Calculated properties

Task: estimate the LAK on r2SCAN geometries result for a Zn atom (neighbours O at 1.92, 1.96, 1.99 and 2.20 Å; H at 1.68 Å; nearest metal Ga at 2.99 Å; 1.68 Å from the defect) at interstitial H (charge 0; as H on metal; nearest metals Zn at 1.7 Å, Ga at 2.1 Å, Ga at 2.6 Å, In at 2.9 Å and In at 3.3 Å) in amorphous InGaZnO4 quenched at 3 K/ps (remark: a learned potential made the glass; the structure isn't a minimum in HSE06; this form is never the stable one in HSE06).
Answer: spin-up minus spin-down s-electron count in the atomic PAW sphere -0.015 electrons, p-projected spin density integrated over the atomic PAW sphere -0.008 electrons and d spin density integrated over the atom's PAW sphere 0.116 electrons